Simulation summary

bare (0001)-oriented β-Si$_3$N$_4$ surface, surface N atom (bonded to 2 Si, and to Si of the adsorbate; 0.2 Å below the adsorbate-free surface's top heavy atom; N-Si 1.76 Å, N-adsorbate Si 1.70 Å) beside reacted Si2H6 (split into SiH2 (on N and Si), H (on Si) and SiH3 (on N and Si)), coverage 0.67 per nm² / r2SCAN on r2SCAN+rVV10 geometries (remark: the surface is metastable, as it has a lower form; other products may be lower) / net Bader charge of the nitrogen atom in the ground state: -2.30 e / final-state partial charge on N from Bader analysis, including the charge of the core hole: -1.73 e
wurtzite GaN (P6$_3$mc, #186), complex formed by substitutional fluorine on the nitrogen site and substitutional indium on the gallium site (F$_{\mathrm{N}}$–In$_{\mathrm{Ga}}$), charge +2 / r2SCAN / avg. Bader charge (3 N sites, 2.6 Å from defect center): -1.58 e / avg. Bader charge (2 Ga sites, 2.7 Å from defect center): 1.62 e / q$_{Bader}$(Ga) for one atom 2.8 Å from the defect center: 1.61 e / q$_{Bader}$(N) for one atom 3.0 Å from the defect center: -1.61 e / avg. Bader charge (4 N sites, 3.3 Å from defect center): -1.60 e / avg. Bader charge (2 N sites, 3.8 Å from defect center): -1.60 e